Simulation summary

## bilayer of GaSe-type Ga2SSe (S-Ga-Ga-Se from the bottom) on SnS2 in AbC AccA stacking, sites lettered from the bottom, anions in capitals, strained to a common lattice
HSE06 on r2SCAN+rVV10 geometries results
remark: not checked against measurements
calculated band gap: 1.66 eV

## MoO2I2 adsorbed on CH3-precovered Mo(321) with 7.2 CH3 per nm², 1.11 nm² cell
r2SCAN+rVV10//rev-vdW-DF2 results
remark: the same calculation in rev-vdW-DF2 missed its lab check on clean surfaces; the layer rearranges into a higher form than its reference, and a lower one may exist; the search may have missed a lower arrangement of the layer
adsorption energy E_ads (negative = bound): -4.22 eV